[RPBE on rescaled r2SCAN geometries] AlIr in Pm-3m, no. 221, V_Ir–Cl complex (remark: not checked against measurements; the real crystal is probably full of vacancies, unlike this ideal one; the small cell strains the interstitial, raising its energy): base-10 logarithm of the number of vacancies per host atom needed to bind half of the chlorine atoms at 100 °C = -58.2, base-10 logarithm of the number of vacancies per host atom needed to bind half of the chlorine atoms at 400 °C = -32.7, base-10 logarithm of the number of vacancies per host atom needed to bind half of the chlorine atoms at 800 °C = -20.9